DFT results

Q: What does r²SCAN+rVV10 give for OsHCl6 [P-1]?
A: The energy of formation is -0.64 eV/atom.

Q: What does r2SCAN meta-GGA give for ScRh<sub>2</sub>Ga [Fm-3m, no. 225]?
A: The energy of formation is -1.04 eV/atom.

Task: estimate the r2SCAN meta-GGA result for ScNi<sub>2</sub>Cu [I4/mmm, no. 139].
Answer: energy of formation -0.28 eV/atom

Task: estimate the r²SCAN+rVV10 result for Tl<sub>2</sub>SiS<sub>3</sub> [C2/m, no. 12].
Answer: energy of formation -0.69 eV/atom

Task: estimate the r2SCAN meta-GGA result for MgMnAu<sub>2</sub> [P4/mmm, no. 123].
Answer: energy of formation -0.46 eV/atom

Q: What does r2SCAN meta-GGA give for Sr<sub>5</sub>Mn<sub>2</sub>N<sub>6</sub> [C2/c, no. 15]?
A: The energy of formation is -0.85 eV/atom.

Q: What does r2SCAN meta-GGA give for PbMgF<sub>4</sub> [Cmc2<sub>1</sub>, no. 36]?
A: The energy of formation is -3.19 eV/atom.

Q: What does r²SCAN+rVV10 give for Fr<sub>2</sub>LiGdI<sub>6</sub> [Fm-3m, no. 225]?
A: The energy of formation is -1.65 eV/atom.